Computed values

cubic SnTi3 [Pm-3m] | DFT (PBE) | density: 6.023 g/cm3 | mean nearest-neighbour distance: 2.946 angstrom | cell parameter a: 4.166 angstrom | mean bond length between the Ti site and its 12 nearest neighbours: 2.946 angstrom [experiment: SnTi3 (P63/mmc): density = 6 g/cm³]